1. CuPt2Si4 (space group Cc): r2SCAN meta-GGA volume 15.9 Å^3/atom
2. C7H5N3S2 (space group P2_1/c): r²SCAN+rVV10 volume 11.6 Å^3/atom
3. TiNbMnRu (space group P4mm): r2SCAN meta-GGA volume 14.4 Å^3/atom
4. Sr3Pd4In7 (space group C2/m): r2SCAN meta-GGA volume 23.8 Å^3/atom